DFT results

* CuZn$_5$O$_6$ (#115): DFT (PBE) cell volume per atom 12.3 Å³/atom
* MnPtNi$_6$ (#225), +1.5% uniaxial strain along [001]: PET-OMat-S (machine-learned potential) cell volume per atom 11.8 Å³/atom
* ordered Hf$_{0.75}$Ti$_{0.25}$Se$_2$ (#12): r2SCAN+D3(BJ) cell volume per atom 24.3 Å³/atom
* ordered Nb$_{0.25}$Ta$_{0.75}$Si (#47): DFT (r2SCAN) cell volume per atom 15.7 Å³/atom
* ordered Ba$_{0.5}$Sr$_{0.5}$ZrO$_3$ (#38): DFT (PBEsol) cell volume per atom 14.4 Å³/atom
* BaPbZr$_2$O$_6$ (#25): vdW-DF cell volume per atom 15.6 Å³/atom
* B2NAs (R3m): DFT (PBEsol) cell volume per atom 9.7 Å³/atom
* ordered W$_{0.5}$Mo$_{0.5}$Te$_2$ (#51): rev-vdW-DF2 cell volume per atom 25.6 Å³/atom